ωB97M-V/C-PCM//B3LYP-D4 run on aqueous oxidation of the Si-Si bond of Si(OH)-Si at a corner of a ten-atom cage cut from silicon and capped with H, as on a (111) face (a cluster model of silicon) by peracetic acid with HF, microsolvated by 3 additional waters, 1 M etchant with its components preassociated, oxidation via a stepwise route (remark: this method missed its lab check) finished: Gibbs free energy of activation ΔG‡ at 25 °C for the greatest climb from the reactants or any previously reached minimum = 93.1 kJ mol⁻¹, log10 of the pseudo-first-order Eyring rate constant per bond in s⁻¹ at 25 °C and 1 mol/L preassociated etchant = -3.5
PBE0-D3(BJ)/SMD//B3LYP-D4 run on the aqueous cleavage of the Si-O bond of Si(OH)3-OSi(OSiH3)3 (a cluster model of SiO2) by water (helped by H3PO4), 3 further explicit waters, etchant at 1 mol/L, associative path (remark: this method missed its lab check) finished: Gibbs free energy of activation ΔG‡ at 25 °C for the greatest climb from the reactants or any previously reached minimum = 65.6 kJ mol⁻¹, log₁₀(k_TST/s⁻¹) per bond (25 °C, [etchant] = 1 M) = 1.3
PBE0-D3(BJ)/SMD//B3LYP-D4 run on aqueous cleavage of the Si-Si bond of Si(OH)3-SiH2CH3 (a cluster model of carbon-doped silicon) by water, alt. to lowest path found, associative mechanism, pure H₂O, 3 additional explicit H₂O (remark: this method missed its lab check) finished: Gibbs free energy of activation ΔG‡ at 25 °C for the greatest climb from the reactants or any previously reached minimum = 121.2 kJ mol⁻¹
PBE0-D3(BJ)/SMD//B3LYP-D4 run on aqueous-phase B–O bond scission by H2O in the B(OH)2–OSi(OH)3 cluster model of borosilicate glass, alt. to lowest path found, associative mechanism, pure H₂O, 2 additional explicit H₂O (remark: this method missed its lab check) finished: Gibbs free energy of activation ΔG‡ at 25 °C for the greatest climb from the reactants or any previously reached minimum = 66.8 kJ mol⁻¹
LC-ωPBE-D3(BJ)/SMD//B3LYP-D4 run on Ge–Si bond cleavage in GeH2F-SiH3 (a cluster model of SiGe) by HF2⁻ in aqueous solution, associative pathway, second alternative to the lowest one located, 3 additional explicit waters, etchant concentration 1 mol/L (remark: this method missed its lab check; rough, as a constrained structure stands in for a saddle; ωB97M-V's barriers for Ge and SiGe are far above those from measured etch rates) finished: Gibbs free energy of activation ΔG‡ at 25 °C for the greatest climb from the reactants or any previously reached minimum = 168.3 kJ mol⁻¹
ωB97M-V/C-PCM//B3LYP-D4 run on aqueous cleavage of the Si-O bond of SiF3-OAl(OH)3⁻ (a cluster model of a silicate of Al) by water (helped by H3PO4), 3 additional explicit H₂O, etchant at 1 mol L⁻¹, alternative pathway (associative) rather than the lowest found (remark: this method missed its lab check; the metal has fewer neighbors than in many solids, so may react far more easily than its film; the metal may hold too few waters; forms with a further bridge, which can be much lower, were left out) finished: Gibbs free energy of activation ΔG‡ at 25 °C for the greatest climb from the reactants or any previously reached minimum = 58.5 kJ mol⁻¹
LC-ωPBE-D3(BJ)/SMD//B3LYP-D4 run on the aqueous cleavage of the Sn-O bond of Sn(OH)3-OIn(OH)2(H2O) (a cluster model of an oxide of In, Ga, Zn or Sn, such as IGZO or ITO) by HF, 3 further explicit waters, etchant at 1 mol/L, a path on which the metal first binds the new group (remark: this method missed its lab check; the metal has fewer neighbors than in many solids, so may react far more easily than its film; the metal may hold too few waters; ωB97M-V's barriers on metals are below measured ones; forms with a further bridge, which can be much lower, were left out) finished: Gibbs free energy of activation ΔG‡ at 25 °C for the greatest climb from the reactants or any previously reached minimum = 53.4 kJ mol⁻¹, log₁₀(k_TST/s⁻¹) per bond (25 °C, [etchant] = 1 M) = 3.4
r2SCAN-D4/SMD//B3LYP-D4 run on the aqueous cleavage of the Si-O bond of SiF3-OSi(OH)3 (a cluster model of SiO2) by HF, no further explicit waters, etchant at 1 mol/L, associative path (remark: this method missed its lab check) finished: Gibbs free energy of activation ΔG‡ at 25 °C for the greatest climb from the reactants or any previously reached minimum = 91.7 kJ mol⁻¹, log₁₀(k_TST/s⁻¹) per bond (25 °C, [etchant] = 1 M) = -3.3
r2SCAN-D4/SMD//B3LYP-D4 run on Si-O hydrolysis of SiF3-OZr(OH)3(aq) by H2O (Zr silicate cluster), alt. to lowest path found, associative mechanism, pure H₂O, 3 additional explicit H₂O (remark: this method missed its lab check; the metal has fewer neighbors than in many solids, so may react far more easily than its film; the metal may hold too few waters; forms with a further bridge, which can be much lower, were left out) finished: Gibbs free energy of activation ΔG‡ at 25 °C for the greatest climb from the reactants or any previously reached minimum = 46.2 kJ mol⁻¹
LC-ωPBE-D3(BJ)/SMD//B3LYP-D4 run on B-O bond cleavage in BF2-OSi(OH)3 (a borosilicate glass cluster model) by H3PO4 with H3O⁺ in aqueous solution, extra explicit H2O: 3, etchant: 1 mol/L, preassociated, mechanism: associative (remark: this method missed its lab check) finished: Gibbs free energy of activation ΔG‡ at 25 °C for the greatest climb from the reactants or any previously reached minimum = 56.2 kJ mol⁻¹, log10 of the pseudo-first-order Eyring rate constant per bond in s⁻¹ at 25 °C and 1 mol/L preassociated etchant = 2.9
ωB97M-V/C-PCM//B3LYP-D4 run on wet chemical oxidation of the In-Sb bond in InSb (cluster model InCl2(H2O)-SbH2) by aqueous Br2, alternative to the lowest reaction path found, via single-step oxidation, 3 extra explicit waters, c(etchant) = 1 mol/L (remark: this method missed its lab check; the metal has fewer neighbors than in many solids, so may react far more easily than its film; the metal may hold too few waters; ωB97M-V's barriers on metals are below measured ones) finished: Gibbs free energy of activation ΔG‡ at 25 °C for the greatest climb from the reactants or any previously reached minimum = 32.6 kJ mol⁻¹
PBE0-D3(BJ)/SMD//B3LYP-D4 run on Si–O bond cleavage in Si(NH2)2(OH)-OSiH3 (silicon oxynitride cluster model) by H2O in aqueous solution, 3 further explicit waters, in pure water, a second alternative to the lowest path found, associative path (remark: this method missed its lab check) finished: Gibbs free energy of activation ΔG‡ at 25 °C for the greatest climb from the reactants or any previously reached minimum = 69.8 kJ mol⁻¹
PBE0-D3(BJ)/SMD//B3LYP-D4 run on the aqueous cleavage of the Ti-O bond of TiF3-OTi(OH)3 (a cluster model of TiO2) by F⁻, 3 further explicit waters, etchant at 1 mol/L, a path on which the metal first binds the new group (remark: this method missed its lab check; the metal has fewer neighbors than in many solids, so may react far more easily than its film; the metal may hold too few waters; ωB97M-V's barriers on metals are below measured ones; forms with a further bridge, which can be much lower, were left out) finished: Gibbs free energy of activation ΔG‡ at 25 °C for the greatest climb from the reactants or any previously reached minimum = 36.8 kJ mol⁻¹, log₁₀(k_TST/s⁻¹) per bond (25 °C, [etchant] = 1 M) = 6.4
r2SCAN-D4/SMD//B3LYP-D4 run on Ge cluster model Ge(OH)F2-GeH3 undergoing Ge-Ge oxidation by peroxyacetic acid in water, explicit solvation by 3 extra waters, 1 molar etchant, oxidation in more than one elementary step (remark: this method missed its lab check; B3LYP-D4 and ωB97M-V disagree, so the saddle may be misplaced; ωB97M-V's barriers for Ge and SiGe are far above those from measured etch rates) finished: Gibbs free energy of activation ΔG‡ at 25 °C for the greatest climb from the reactants or any previously reached minimum = 55.2 kJ mol⁻¹, log₁₀(k_TST/s⁻¹) per bond (25 °C, [etchant] = 1 M) = 3.1
LC-ωPBE-D3(BJ)/SMD//B3LYP-D4 run on the aqueous cleavage of the Si-O bond of Si(OH)3-OH by H3PO4, 6 further explicit waters, etchant at 1 mol/L, an alternative to the lowest path found, associative path (remark: this method missed its lab check) finished: Gibbs free energy of activation ΔG‡ at 25 °C for the greatest climb from the reactants or any previously reached minimum = 68.3 kJ mol⁻¹
r2SCAN-D4/SMD//B3LYP-D4 run on aqueous Si–Si hydrolysis of the silicon model cluster Si(SiH3)(OH)2–SiH3, 6 additional explicit water molecules, pure water, associative mechanism (remark: this method missed its lab check) finished: Gibbs free energy of activation ΔG‡ at 25 °C for the greatest climb from the reactants or any previously reached minimum = 71.9 kJ mol⁻¹, log10 of the pseudo-first-order Eyring rate constant per bond in s⁻¹ at 25 °C in pure water = 0.2